Formula, Space group, Case, Method, Remark, Maximum host-atom displacement [Å]
LaTe4Y3, "Cmmm, orthorhombic", "neutral N(i) defect, 48-atom supercell", r²SCAN, -, 0.492
MoW8, "I4/mmm, tetragonal", "neutral N(i) defect, 27-atom supercell", r²SCAN, -, 0.318
CPtSc3, "Imma, orthorhombic", "neutral Pt(Sc) defect (15-fold site), 30-atom supercell", r²SCAN, -, 0.269
CoNbTe2, "P3m1, trigonal", "neutral Nb(Te) defect (4-fold site), 36-atom supercell", r2SCAN+rVV10, -, 0.089
Zr2O, P-31m, "neutral H interstitial, 27-atom cell", r²SCAN, -, 0.008
InCdTiCl6, P312, "neutral In interstitial, 27-atom cell", r²SCAN, -, 0.676
CrNi3Te4, "P-43m, cubic", "neutral B(i) defect, 32-atom supercell", GGA-PBEsol, -, 0.330
MoV3Se8, Pm, "neutral B interstitial, 24-atom cell", r2SCAN+rVV10, doubtful, 0.116
AlGa5InSb7, "Cm, monoclinic", "neutral Al(i) defect, 28-atom supercell", r²SCAN, -, 2.664
OZr4, "R-3, rhombohedral", "neutral Zr(i) defect, 30-atom supercell", r²SCAN, -, 0.675
Al2GeO9Ti2, "C2/m, monoclinic", "neutral O(i) defect, 56-atom supercell", HSE, -, 0.446
Ca2GaIr2Si, "P4mm, tetragonal", "neutral H(i) defect, 24-atom supercell", r²SCAN, -, 0.135
AsB2Nb5, "Fmmm, orthorhombic", "neutral N(i) defect, 32-atom supercell", r²SCAN, -, 0.047
Al3In3N8Y2, "P-4, tetragonal", "neutral O(i) defect, 32-atom supercell", r²SCAN, -, 0.851
CrTa3, "P4/mmm, tetragonal", "neutral B(i) defect, 32-atom supercell", r²SCAN, -, 0.308
Hf2Se7Ta2Te, "Pm, monoclinic", "neutral Ta(i) defect, 24-atom supercell", r2SCAN+D3(BJ), -, 0.499
LaPd3S4, "Pm-3n, cubic", "neutral B(i) defect, 32-atom supercell", r²SCAN, -, 0.897
SbSiTe2Y4, "P2/m, monoclinic", "neutral Si(i) defect, 32-atom supercell", r²SCAN, -, 0.571
AlLa12Sn3, "P4/mmm, tetragonal", "neutral Sn(i) defect, 32-atom supercell", r²SCAN, -, 1.073
HgS2SeZn2, "R3m, rhombohedral", "neutral S(i) defect, 24-atom supercell", r²SCAN, -, 0.346
Ba2Bi2Sn, "P4/mbm, tetragonal", "neutral H(i) defect, 30-atom supercell", r²SCAN, -, 0.042
InSe3Y, "P3m1, trigonal", "neutral H(i) defect, 35-atom supercell", r2SCAN+D3(BJ), -, 2.455
IrSi3Th, "I4mm, tetragonal", "neutral H(i) defect, 25-atom supercell", r²SCAN, -, 0.137
Pd3Rh, "Pm-3m, cubic", "neutral H(i) defect, 32-atom supercell", r²SCAN, -, 0.037